{"formula": "(111) face of silicon with F at a coverage of 2.6 nm⁻² substituting for Cl in an original termination of one Cl per outermost atom", "case": "recoil ejection of SiF from the surface, single trajectory, recoil energy 7.731 eV, whole SiF group kicked along the outward surface normal, 3 Si–Si bonds to the surface, group's Si atom 2.06 Å below the topmost atom, 1.15 nm² cell, 0 K", "xc": "r2SCAN molecular dynamics", "mag. moment on the SiF (atomic spheres, 109.73 fs) [μB]": 0.18, "mag. moment on the SiF (atomic spheres, 135.88 fs) [μB]": 0.22}
{"formula": "acid hydrolysis of the Si–Si bond in the silicon cluster model SiH(OH)2-SiH3 by H3O⁺ in aqueous solution", "case": "explicit solvation by 3 extra waters, 1 molar etchant, direct channel, not via an adduct", "xc": "LC-ωPBE-D3(BJ)/SMD//B3LYP-D4", "remark": "this method missed its lab check; probably too high, as the hydronium must stay beside the bond", "Gibbs free energy of the reactant complex relative to the separated reactants at 25 °C [kJ/mol]": 32.1, "Gibbs energy at 25 °C of the activated complex (forming Si···O, breaking Si···Si, transfer of 3 H) minus that of the isolated reactants [kJ/mol]": 157.9, "G_rel of the product complex (25 °C, reference: infinitely separated reactants) [kJ/mol]": -60.2}
{"formula": "cubic MgZn3Se4", "sg": "P-43m", "case": "Ru_Mg center, chemically ordered alloy", "xc": "r2SCAN with HSE06 band edges", "remark": "less sure for a partly filled d or f shell; the host's gap may be too narrow", "trap level E_t − E_v (2+/+) [eV]": 0.76, "trap depth E_c − E_t (2+/+) [eV]": 1.88, "trap level E_t − E_v (+/0) [eV]": 1.20, "trap depth E_c − E_t (+/0) [eV]": 1.44, "trap level E_t − E_v (0/-) [eV]": 2.00, "trap depth E_c − E_t (0/-) [eV]": 0.64}
{"formula": "hydroxylated monoclinic HfO2(-111), with 2.3 terminal OH and 2.3 bridging OH per nm²", "case": "reaction O-H* + O-SiCl3* → (O)2SiCl2* + HCl (later ligand exchange; following O-H* + SiCl4 → O-SiCl3* + HCl; the grafted Si is bonded to two O of the surface), 1.31 nm² cell", "xc": "RPBE//r2SCAN+rVV10", "remark": "r2SCAN+rVV10 missed its lab check on barriers; other bonds change too; the forward barrier counts from a state in which a bond has already changed; the saddle may be that of another motion", "activation barrier from an intermediate [eV]": 0.86, "reverse reaction barrier, measured from an intermediate [eV]": 0.42}
{"formula": "Pt(CH3)2(cod)(g) + Al(C2H5)3(g) → Pt(C2H5)(CH3)(cod)(g) + Al(C2H5)2(CH3)(g)", "case": "cod: 1,5-cyclooctadiene", "xc": "ωB97M-V//ωB97X-D3(BJ)", "remark": "not checked against measurements", "enthalpy change of the reaction at 298 K [kJ/mol]": -8.7, "molar Gibbs energy change on reaction at 100 °C and a pressure of 1 bar [kJ/mol]": -12.3, "molar Gibbs energy change on reaction at 200 °C and a pressure of 1 bar [kJ/mol]": -13.3, "molar Gibbs energy change on reaction at 300 °C and a pressure of 1 bar [kJ/mol]": -14.3, "molar Gibbs energy change on reaction at 400 °C and a pressure of 1 bar [kJ/mol]": -15.3}
{"formula": "product complex of the gas-phase ligand exchange Sb(N(CH3)2)3 + Si2H6 → SbH(N(CH3)2)2 + CH3N(CH3)SiH2SiH3", "case": "calculated as a singlet", "xc": "ωB97M-V//ωB97X-D3(BJ)", "remark": "not checked against measurements", "298 K enthalpy referenced to the isolated reactants [kJ/mol]": -60.9}
{"formula": "I loss from SiH2I2* to give SiH2I* and I* on the Si-terminated (10-12) facet of NbSi2 already carrying 16.3 F adatoms per nm²", "case": "cell cross-section 1.53 nm^2", "xc": "r2SCAN+rVV10//rev-vdW-DF2", "remark": "the same calculation in rev-vdW-DF2 missed its lab check on clean surfaces' barriers; the layer has a lower arrangement that the search missed; the surface itself rearranges; the layer rearranges into a higher form than its reference, and a lower one may exist; may include a further rebuilding of the surface; only an estimate, as no saddle converged; it binds differently on the clean surface", "transition-state energy relative to that on the clean surface, both referenced to the gas phase [eV]": 3.59}
{"formula": "layered hexagonal (held flat) Al0.75Sc0.25N with C on 4.17% of the anion sites and O on 4.17% of the anion sites", "case": "stress-free, one quasi-random Al36Sc12C2N44O2 cell", "xc": "r2SCAN+rVV10", "remark": "not checked against measurements", "total energy difference with respect to the wurtzite phase [meV per formula unit]": 112.9}
{"formula": "amorphous Ga-Zn oxide (Ga:Zn = 5:1)", "case": "Zn atom (bonded to 4 O; 3.81 Å from the defect) at an O vacancy with one H 2.2 Å away (charge -1; as H on metal; the missing O was bonded to 2 Ga and 1 Zn; the metals nearest to the vacant site are Ga at 1.6 Å, Ga at 1.7 Å, Zn at 2.4 Å, Ga at 3.0 Å and Ga at 3.1 Å)", "xc": "HSE06 on r2SCAN geometries", "remark": "such values missed their lab check; a learned potential made the glass; metals trap two of the electrons", "⁶⁷Zn quadrupole coupling C_Q (eQV_zz/h) [MHz]": 33.1}
{"formula": "w-aluminum nitride", "case": "Y_Al–Y_Al center, charge -1, spin 1/2, about Cs symmetry, nucleus: Al with 4 N at 1.85 to 1.90 Å, 3.18 Å from the atom with the most spin, mean of 2 alike", "xc": "HSE", "remark": "rough, as it's sensitive to the k-mesh; the isotropic part lacks core polarization", "²⁷Al Fermi contact coupling A_iso [MHz]": 20.5, "²⁷Al anisotropic hyperfine constant b (A∥ = a + 2b) [MHz]": 0.67}
{"formula": "a-In-Ga-O (cation ratio In:Ga = 3:1)", "case": "Ga atom (with a share of the trapped electrons; neighbours O at 1.84, 1.85 and 2.01 Å; nearest metal In at 2.68 Å; 1.64 Å from the defect) at an O vacancy (charge 0; the missing O was bonded to 2 In and 1 Ga; nearest metals In at 1.6 Å, Ga at 1.6 Å, In at 2.3 Å, In at 3.2 Å and Ga at 3.5 Å)", "xc": "LAK ΔSCF on r2SCAN geometries", "remark": "not checked against measurements; a learned potential made the glass", "Ga 2p core-level binding energy shift relative to the Ga average in the defect-free film [eV]": -0.36}
{"formula": "bare Pt(111) surface", "case": "ordered monolayer of the phosphonic acid C6H2F5O3P (R-PO(OH)2 → RPO3H* + ½ H2, R = pentafluorophenyl), 3 molecules/nm², 1 per cell", "xc": "r2SCAN+rVV10 on rev-vdW-DF2 geometries", "remark": "this kind of calculation missed its lab check; such changes were mostly too negative", "work function shift relative to the uncoated surface [eV]": -0.37}